Calculated properties

With r²SCAN on HSE06 geometries, we obtain for the zinc-titanium pair (ZnAl–TiAl) in 2H-AlN (charge +1, spin 1/2, about Cs symmetry, nucleus: N with 3 Al at 1.90 to 1.91 Å and 1 Zn at 2.21 Å, with the most spin) a quadrupole coupling eQVzz/h of ¹⁴N of 4.75 MHz and a net spin on the atom (in its Voronoi cell) of 0.521 electrons.